First-principles data

Task: estimate the r²SCAN+rVV10 result for Sn(iPr)(NMe2)3 adsorbed on α-cristobalite SiO2(101) with 4.9 single silanols per nm² (coverage 0.61 per nm², intact) (remark: at best metastable, as a reacted form is lower in r2SCAN+rVV10).
Answer: Bader charge on the adsorbate (net, positive for electron loss) 0.16 e and shift in the local vacuum level above the surface upon adsorption -0.67 eV

Task: estimate the r2SCAN result for an O atom (bonded to 1 In, 1 Ga and 1 Zn; 3.15 Å from the defect) at an O vacancy (charge 0; the missing O was bonded to 1 In, 1 Ga and 1 Zn; nearest metals Zn at 1.6 Å, Ga at 1.8 Å, In at 2.5 Å, Zn at 2.6 Å and In at 3.1 Å) in low-density amorphous InGaZnO$_{4}$ (5.24 g/cm³) (remark: not checked against measurements; a learned potential made the glass; with the core hole its sign may differ).
Answer: initial-state O 1s core-level binding energy shift relative to the O average in the defect-free film -0.07 eV and O 1s binding energy shift without final-state effects, relative to the same atom in the absence of the defect -0.38 eV

Task: estimate the ωB97X-D3(BJ) result for the transition state of the gas-phase reaction HfCp2Cl2 + C6H5OH → Hf(OC6H5)CpCl2 + CpH (singlet path; second reactant: a molecular model of a phenolic hydroxyl; surface modeled: an oxidised carbon mask, or a resist).
Answer: interatomic distance R(Hf-C) of the cleaving bond 2.63 Å, Mayer bond order (MBO) of the Hf–C bond being broken 0.66, interatomic distance R(H-O) of the cleaving bond 1.24 Å, Mayer bond order (MBO) of the H–O bond being broken 0.37, bond-forming Hf···O distance 2.11 Å and Mayer bond order of the forming Hf-O bond 0.61

Q: What does PBE0-D3(BJ)//ωB97X-D3(BJ) give for the gas-phase dissociative ionization e⁻ + AlMe2(NiPr2) → AlMe2⁺ + NiPr2 + 2 e⁻ (remark: not checked against measurements)?
A: The E$_{th}$ (thermochemical, 0 K) is 9.96 eV.